First-principles data

Crystal	Space group	Theory	Calculated band gap [eV]
BI3	P63/m	HSE06	3.55
hexagonal Ca3MnN3	P6_3/m	HSE06	1.33